DFT results

With DD-r2SCAN, we obtain for a Li interstitial defect paired with a Sc-on-Hf substitution (Li$_{\mathrm{i}}$–Sc$_{\mathrm{Hf}}$) in monoclinic HfO$_{2}$ (P2$_{1}$/c) (in its lowest form at each charge) (remark: not checked against measurements) a relaxation volume ΔV$_{rel}$ of the 0 charge state of 2.4 Å^3, a slope of the defect formation energy versus biaxial strain in the (001) plane (tensile positive) for charge state 0 of -33 meV/% and a strain coefficient of the formation energy for uniaxial stress along [100], tension positive, charge state q = 0 of -41 meV/%.
With rev-vdW-DF2, we obtain for the band of the Zr-O stretch of OH bonded to Zr (mixed with the motion of the slab's own bonds; one mode per cell) at the reacting site after the step Zr-O-H* + HfCl4 → Zr-O-HfCl3* + HCl (earlier: ZrCl4 binds at O-H and loses Cl as HCl, then H2O replaces the grafted group's Cl with OH, releasing HCl (three times)) on hydroxylated (101) face of α-cristobalite SiO$_{2}$ with 4.9 OH nm⁻² present as single silanols (1.6 nm² cell) (remark: the product may have lower forms) an average length of the bonds undergoing the stretching vibration of 1.982 Å.